First-principles data

r2SCAN+rVV10+SOC run on MgBeGe2As4 [I-4] finished: ΔE_f = -0.25 eV atom⁻¹
HSE06 run on KRbNa2ZrS3Se [Cm] (remark: doubtful: the cells may differ in a second way, such as a distortion that only some of them made, so their differences needn't come from the stated change) finished: calculated band-gap energy = 3.88 eV
PBEsol run on MgLaY [I4mm] finished: ΔE_f = -0.03 eV atom⁻¹
r2SCAN+D3(BJ) run on InGa3Te2S2 [P3m1], at 1.5 GPa (remark: without LO-TO splitting) finished: highest optical phonon frequency at Γ = 312 cm⁻¹
r²SCAN run on rutile RuO2, -1.5% isotropic strain within the (001) plane finished: lowest optical-branch frequency at the BZ center (negative for an imaginary mode) = 173.9 cm⁻¹
rVV10 run on ZrTi2S2Se4 [P3m1], cell parameters taken from ZrSn2S2Se4 (remark: without LO-TO splitting) finished: highest optical phonon frequency at Γ = 287 cm⁻¹
HSE12s+SOC run on La2Ga2O2Se3S [Pmc21] finished: m_e* = 0.50 mₑ
PET-OMAD-S+D3(BJ) (machine-learned potential) run on Mg2SSe [R-3m], +0.5% biaxial strain in the (0001) plane finished: volume per atom = 18.2 Å^3/atom
GLLB-SC run on BaAgSeF [P4/nmm], +1% uniaxial strain along [100] finished: calculated direct gap E_g,dir = 2.595 eV
PBEsol run on MgTaIr2 [P4/mmm] finished: θ_D from the mean sound velocity = 314.6 K
r2SCAN+D3(BJ)-ATM run on SrCd3In6O12Te [R3m] (remark: doubtful: it includes the strain energy of another functional's geometry) finished: E_mix (ref. Sr4In6O12Te and Cd4In6O12Te, both I-43m) = 1.478 meV per atom
SevenNet-l3i5 (machine-learned potential) run on CaRhNiSi2 [I-4m2], uniaxially strained by +2.4% along [110] (remark: without LO-TO splitting) finished: highest optical phonon frequency at Γ = 346 cm⁻¹
r²SCAN run on Mo2Co [I4/mcm], cell parameters taken from Ta2Co finished: average nearest-neighbor distance = 2.568 Å, Mo-site bond length averaged over the 15 nearest neighbours = 2.969 Å
PET-MAD-S 1.6 (machine-learned potential) run on BeO [P42/mnm], +1% uniaxial strain along [001], other dimensions held finished: strain energy E_s = 0.985 meV per atom, tension-positive uniaxial stress = 4.489 GPa
LDA run on MgZrIrIn [F-43m] finished: hole eff. mass (directional harmonic avg.) = 0.555 mₑ, shear modulus (VRH average) = 54.63 GPa, Hill-averaged Young's modulus = 146.3 GPa, elastic stiffness c11 = 179.0 GPa, elastic stiffness c12 = 137.8 GPa
HSE06 run on BaB2SiTe6 [P1] finished: ΔE_f = -0.34 eV atom⁻¹
PET-OMat-S (machine-learned potential) run on HfIrCu4 [F-43m] finished: lowest optical-branch frequency at the BZ center (negative for an imaginary mode) = 101.3 cm⁻¹
PET-OMat-S (machine-learned potential) run on Al3PAsSb [P3m1] finished: volume per atom = 24.7 Å^3/atom
r²SCAN run on TaV2MoO6 [R3], at a pressure of 5 GPa (remark: doubtful) finished: calculated band-gap energy = 0.75 eV
r²SCAN run on W4NbC5 [Amm2] finished: λ = 0.291, 300 K electron mean free path = 10.44 nm
r2SCAN+D4 run on Rb2LiInBr2Cl4 [P-1] (remark: doubtful: it includes the strain energy of another functional's geometry) finished: ΔE_f = -1.89 eV atom⁻¹
r2SCAN+SOC run on LaScTa2O8 [C2], -2% isotropic strain within the (100) plane finished: strain energy E_s = 9.837 meV per atom, mean in-plane stress σ_∥ (positive = tensile) = -6.597 GPa
r²SCAN run on SrHfIrAl [F-43m] finished: volume per atom = 19.1 Å^3/atom
PBEsol run on LiK2BiCl6 [R3] finished: volume per atom = 27.2 Å^3/atom
rVV10 run on Hg2SbPO4I2 [Pm] finished: m_e* = 0.78 mₑ
GW (G0W0 from PBE) run on GeSi3 [P-4m2], at a pressure of 1.5 GPa finished: calculated band-gap energy = 0.77 eV
HISS run on famatinite-type Cu3AsSe4, uniaxially strained by +0.8% along [001] (remark: doubtful) finished: calculated direct gap E_g,dir = 0.968 eV; vs experiment: unstrained Cu3AsSe4 (I-42m): band gap 0.88 eV (298 K)
r²SCAN run on La2PtCuZn4 [Amm2] finished: ρ(300 K) = 50.1 micro-ohm cm
HSE06 run on Sc2As [P4/nmm] finished: ΔE_f = -1.11 eV atom⁻¹
r2SCAN+D3(BJ) run on Mg2Ga2S2Se3 [P-3m1] finished: ΔE_f = -1.18 eV atom⁻¹
HSE06 run on Cu2ZnSnS3Se [P1] finished: calculated band-gap energy = 1.29 eV
SevenNet-0 (machine-learned potential) run on Cr2FeCo3Ga2C2 [Fmmm] finished: shear modulus (VRH average) = 63.05 GPa, Hill-averaged Young's modulus = 170.5 GPa, ω_max(Γ) of the simulation cell = 610.6 cm⁻¹, E_mix (ref. CrCo2GaC and CrFe2GaC, both P4/mmm) = -0.338 meV per atom, Poisson's ratio (Voigt–Reuss–Hill average) = 0.352, longitudinal acoustic velocity (polycrystalline average) = 6.010 km s⁻¹